Computed values

Within RPBE//rev-vdW-DF2, the reaction Rh(cod)(Cp)* → Rh(cod)* + (Cp)* on Rh(111) precovered with 5.7 NH per nm² (1.57 nm² cell, cod: 1,5-cyclooctadiene) (remark: the barrier may be too high, as the path starts above the reactants' lowest state; a lower path may have been missed; the reactant is unbound in this method, so this means little) is found to have an activation energy from the adsorbed reactant of 3.04 eV.
Y on Al's site next to Zn on Al's site in α-Al2O3 [R-3c] (charge +1, spin 1, about C1 symmetry, nucleus: O with 3 Al at 1.89 to 2.11 Å, with the most spin) was studied in HSE06, where its oxygen-17 hyperfine interaction tensor eigenvalue closest to zero equals 32.4 MHz, its oxygen-17 hyperfine interaction tensor eigenvalue with the middle absolute value equals 32.8 MHz, its principal component of A(¹⁷O) with the largest absolute value equals -140 MHz and its core-polarisation term of the isotropic ¹⁷O HFCC equals 48.6 MHz.
The carbon-copper pair (C(O)–Cu(i)) in monoclinic hafnia (charge 0, spin 1/2, on the O site with 4 Hf at a mean 2.20 Å, about C1 symmetry, nucleus: Cu with 1 C at 1.87 Å, 2 O at 1.91 to 1.98 Å and 3 Hf at 2.59 to 2.72 Å, part of the defect, 1.87 Å from the atom with the most spin) was studied in HSE06 (remark: transition-metal guests' couplings missed their lab check; much of the isotropic part may be the PAW potential's error; the orbital term is left out, and may be large), where its principal value of A(⁶³Cu) closest to zero equals -57.6 MHz, its principal value of A(⁶³Cu) with the second-largest magnitude equals -84.7 MHz, its ⁶³Cu principal hyperfine coupling constant (largest in magnitude) equals -216 MHz and its core-electron part A_1c of the ⁶³Cu contact hyperfine coupling equals -30.7 MHz.
Within r2SCAN, vacancy-trapped iodine in tungsten [Pm-3n] (lowest in energy of the symmetry-distinct W sites, I–W coordination number 14) (remark: rough, from a coarse k-mesh) is found to have a relaxation volume of 4.1 Å^3.